Simulation summary

| crystal | symmetry | theory | density [g/cm3] | energy above the lowest-energy combination of other phases [meV atom⁻¹] | atomisation energy per atom [eV atom⁻¹] |
|---|---|---|---|---|---|
| Ag6MoSiO8 | I4_1/amd | r²SCAN | 6.56 | 19 | 4.32 |